DFT results

We ran DFT (r2SCAN) on an O atom (bonded to 1 In, 1 Ga and 1 Zn; 2.70 Å from the defect) at interstitial H (charge -1; as H on metal; nearest metals Zn at 1.6 Å, In at 1.9 Å, Zn at 2.6 Å, Ga at 3.0 Å and In at 3.3 Å) in amorphous form of InGaZnO4 (remark: such values missed their lab check; a learned potential made the glass; usually not the lowest form at this charge) and found that its C_Q(¹⁷O) is 4.03 MHz and its EFG asymmetry parameter η is 0.30.